Calculations on an O vacancy near the interface of SiO2 on the polar faces of 4H-SiC (5.6 Å into the amorphous SiO2 from interface 2, the C face, (000-1), of 4H-SiC against SiO2, total charge 0, reaction: Si-Si + H2O → Si-OH + H-Si) with HSE06 hybrid DFT (remark: one path at one site in one model; an end point may not be fully relaxed; not checked against measurements) yield a forward barrier of 1.91 eV, a reverse barrier of 3.08 eV and a reaction energy (final less initial state) of -1.17 eV. Calculations on a gallium dangling bond back-bonded to three arsenic atoms near the interface of Al2O3 with the (110) surface of In0.5Ga0.5As (1.2 Å into the In0.5Ga0.5As from interface 1, the upper (110) face of In0.5Ga0.5As against Al2O3, total charge +1, reaction: Ga-H + H on an anion → bare Ga + H2) with r2SCAN meta-GGA (remark: one path at one site in one model; an end point may not be fully relaxed; not checked against measurements) yield a forward barrier of 1.16 eV.